At the r²SCAN level, Cs₂TeCl₄I₂ (I4/mmm) shows a static dielectric constant ε0 of 8.5.